{"compound": "a single Al adatom at a B step (with a triangular microfacet), with Mn in every second site of its edge, of Al(111)", "method": "transition-state theory on RPBE with PBEsol's prefactor", "remark": "the same calculation in r2SCAN+rVV10 missed its lab check on barriers; the added element's arrangement is assumed; only a scale, as the barrier is under 3 kT", "rate per path of descending the step by a hop (25 °C) [s⁻¹]": 1e+11, "rate per path of descending the step by a hop (100 °C) [s⁻¹]": 1.6e+11, "rate per path of descending the step by a hop (250 °C) [s⁻¹]": 2.6e+11, "rate per path of descending the step by a hop (400 °C) [s⁻¹]": 3.5e+11}
{"compound": "gas-phase dissociative electron attachment e⁻ + V(NtBu)Cl3 → VCl3 + NtBu⁻", "method": "B2GP-PLYP-D3(BJ)//ωB97X-D3(BJ)", "remark": "not checked against measurements; the double hybrid and the other functionals disagree", "thermochemical threshold energy at 0 K [eV]": 4.99}
{"compound": "amorphous 2:1:3 indium-gallium-zinc oxide", "system": "Ga atom (bonded to 5 O; 2.70 Å from the defect) at an O vacancy (charge 0; the missing O was bonded to 3 In; nearest metals In at 1.9 Å, In at 2.0 Å, In at 2.6 Å, Ga at 2.7 Å and Ga at 3.2 Å)", "method": "LAK on r2SCAN geometries", "remark": "such values missed their lab check; a learned potential made the glass", "quadrupole coupling C_Q of ⁷¹Ga [MHz]": 18.7}
{"compound": "one Mg atom on free-standing pristine monolayer GaSe", "method": "HSE06+rVV10 on r2SCAN+rVV10 geometries", "remark": "the same calculation in r2SCAN+rVV10 missed its lab check; a lower state that displaces an atom of the sheet isn't counted", "binding energy (at its deepest site, against the free atom, positive if bound) [eV]": 0.20}